Computed values

compound	space group	case	method	remark	result
ZnAlPS	R3m	-	PET-OMAD-S (machine-learned potential)	-	shear modulus (Hill average) 39.58 GPa; Young's modulus (Hill average) 101.6 GPa; elastic constant C11 137.5 GPa; elastic constant C12 51.32 GPa; elastic constant C13 43.43 GPa; elastic constant C33 151.2 GPa
Al3BAs4	P-43m	-	GGA-PBE	-	shear modulus (Hill average) 48.86 GPa; Young's modulus (Hill average) 121.0 GPa; elastic constant C11 124.6 GPa; elastic constant C12 53.37 GPa; elastic constant C44 60.41 GPa
InGa4AlN6	P3m1	-	GFN1-xTB (tight binding)	-	shear modulus (Hill average) 46.48 GPa; Young's modulus (Hill average) 119.8 GPa; elastic constant C11 161.3 GPa; elastic constant C12 63.54 GPa; elastic constant C13 52.59 GPa; elastic constant C33 191.6 GPa
HfZr3V2N6	P-3m1	-	MACE-MPA-0 (machine-learned potential)	-	shear modulus (Hill average) 108.4 GPa; Young's modulus (Hill average) 280.5 GPa; elastic constant C11 382.3 GPa; elastic constant C12 115.1 GPa; elastic constant C13 150.7 GPa; elastic constant C33 453.0 GPa
W3TaSi8	P2/m	-	PET-OMAD-S (machine-learned potential)	-	shear modulus (Hill average) 156.3 GPa; Young's modulus (Hill average) 373.9 GPa; Poisson's ratio (Hill average) 0.196; longitudinal speed of sound in a polycrystal 6.518 km/s; transverse speed of sound in a polycrystal 4.009 km/s; elastic Debye temperature 551.6 K
Ca3AsBr3	Pm-3m	on the lattice of Ca3AsCl3	r²SCAN	-	shear modulus (Hill average) 30.84 GPa; Young's modulus (Hill average) 78.07 GPa; elastic constant C11 132.7 GPa; elastic constant C12 17.04 GPa; elastic constant C44 19.68 GPa
CdHgSe2	P-4m2	-	PBE+D3	doubtful	shear modulus (Hill average) 11.60 GPa; Young's modulus (Hill average) 32.25 GPa; Poisson's ratio (Hill average) 0.391; longitudinal speed of sound in a polycrystal 3.107 km/s; transverse speed of sound in a polycrystal 1.317 km/s; elastic Debye temperature 143.9 K
InAl5As2Sb4	P3m1	-	PET-MAD-S 1.6 (machine-learned potential)	-	shear modulus (Hill average) 28.18 GPa; Young's modulus (Hill average) 71.96 GPa; elastic constant C11 95.18 GPa; elastic constant C12 35.25 GPa; elastic constant C13 28.82 GPa; elastic constant C33 107.0 GPa